Computed values

CF2O adsorbed on the Mo(110) surface; rev-vdW-DF2 (remark: some starts fell apart, so it may be short-lived); shortest adsorbate-to-substrate O–Mo bond distance: 2.22 Å; shortest adsorbate-to-substrate C–Mo bond distance: 2.28 Å; intra-adsorbate O–C bond length: 1.44 Å; maximum C-F bond length within the adsorbate: 1.40 Å